Simulation summary

According to DFT-PBE, rhombohedral AuAgHg6 (space group R-3m) has a lattice constant a of 4.539 Å, a lattice constant c of 34.71 Å, a density of 12.13 g/cm³ and a mean distance to the nearest neighbour of 2.949 Å.
According to rev-vdW-DF2, hexagonal BN (ε_biax = -2.4% in the (0001) plane) has a lattice constant a of 2.450 Å, a lattice constant c of 6.519 Å, a density of 2.433 g/cm³, a mean distance to the nearest neighbour of 1.414 Å, a shortest distance from N to its first shell of neighbours of 1.414 Å and a longest distance from N to its first shell of neighbours of 1.414 Å. Measurements on unstrained BN (hexagonal (h-BN), P63/mmc) find a = 2.504, c = 6.66 Å. Measurements on unstrained BN (hexagonal, P63/mmc) find a density of 2.27 g/cm³ (ceramic, sintered).
According to DFT-PBEsol, monoclinic HgZnS2 (space group P2) (under uniaxial strain of +1.2% in the [001] direction) has a lattice constant a of 6.785 Å, a lattice constant b of 3.874 Å, a lattice constant c of 9.062 Å, a density of 6.903 g/cm³, a mean distance to the nearest neighbour of 2.381 Å and a shortest distance from S to its first shell of neighbours of 2.293 Å.
At the PBE+D3(BJ) level, trigonal In2GaSeS3 (space group P3m1) (external pressure of 1.5 GPa) shows a lattice constant a of 3.903 Å, a lattice constant c of 12.59 Å, a density of 4.745 g/cm³, a mean distance to the nearest neighbour of 2.468 Å, a shortest distance from In to its first shell of neighbours of 2.514 Å and a longest distance from In to its first shell of neighbours of 2.772 Å.
According to rev-vdW-DF2, PbBi2Sb2Te7 (space group P3m1) has a lattice constant a of 4.409 Å, a lattice constant c of 24.07 Å, a density of 7.220 g/cm³ and a mean distance to the nearest neighbour of 3.115 Å.
At the PBE+D3(BJ) level, rhombohedral PtTe (space group R-3m) shows a lattice constant a of 3.965 Å, a lattice constant c of 19.67 Å, a density of 12.01 g/cm³ and a mean distance to the nearest neighbour of 2.604 Å. When PtTe (R-3m) is measured, a = 3.963, c = 19.983 Å (ZrCl type, monoclinic structure described in idealised rhombohedral symmetry, hexagonal axes).
At the PBE+D3(BJ) level, In3Sb3SeTe8 (space group Cm) (-0.8% biaxial strain in the (001) plane) shows a lattice constant a of 21.64 Å, a lattice constant b of 4.227 Å, a lattice constant c of 11.09 Å, a density of 6.647 g/cm³, a mean distance to the nearest neighbour of 2.924 Å and a shortest distance from Se to its first shell of neighbours of 2.714 Å.
At the DFT-r2SCAN level, orthorhombic ZrTi3O8 (space group Immm) shows a lattice constant a of 6.084 Å, a lattice constant b of 6.568 Å, a lattice constant c of 6.636 Å, a density of 4.544 g/cm³ and a mean distance to the nearest neighbour of 1.966 Å.